| Compound | System | Functional | (3+/2+) charge transition level above the VBM [eV] | (3+/2+) charge transition level below the CBM [eV] | (2+/+) charge transition level above the VBM [eV] | (2+/+) charge transition level below the CBM [eV] | (+/0) charge transition level above the VBM [eV] | (+/0) charge transition level below the CBM [eV] |
|---|---|---|---|---|---|---|---|---|
| 4M-YSeF | Y_i | HSE06 | 1.48 | 1.57 | 2.22 | 0.84 | 2.70 | 0.35 |